DFT results

compound & symmetry & method & result \\
\hline
Ca2Pd2Zn3 & C2/m & r²SCAN & mean Bader charge (Ca) 1.36 e; mean Bader charge (Pd) -1.14 e; mean Bader charge (Zn) -0.15 e \\
AgTeSe3 & C2/m & r2SCAN+rVV10 & plasma frequency 0.74 eV; rms Fermi velocity 2.87 ×10⁵ m/s; resistivity times mean free path 298 ×10⁻¹⁶ Ω m²; lowest plasma frequency 0.45 eV; highest plasma frequency 1.00 eV; resistivity times mean free path along best axis 158 ×10⁻¹⁶ Ω m² \\
NbCo4Ru & F-43m & r²SCAN & shear modulus 98.8 GPa; Young's modulus 259 GPa; Poisson ratio 0.31; density 9.65 g/cm³; hydrostatic bulk modulus 230 GPa; universal anisotropy index 0.02 \\
rutile MgF2 & - & r²SCAN & distance to the next valence band 0.25 eV \\
Tl2B4O7 & P-1 & HSE06 & computed least direct gap 4.28 eV; computed band gap with spin-orbit coupling 4.02 eV; computed least direct gap with spin-orbit coupling 4.09 eV \\
Zr3SnS & Pnma & r²SCAN & colour CIELAB (L*) 77; colour CIELAB (a*) 3; colour CIELAB (b*) 2; colour CIELAB (C*) 3 \\
Cs2MgGeO4 & Pc & r²SCAN & mean Bader basin volume (Cs) 31.6 Å³; mean Bader basin volume (Mg) 5.0 Å³; mean Bader basin volume (Ge) 7.7 Å³; mean Bader basin volume (O) 17.8 Å³ \\
Cr3Ni5 & Cmmm & r²SCAN & permittivity at 633 nm (ε1) 7.3; permittivity at 633 nm (ε2) 29 \\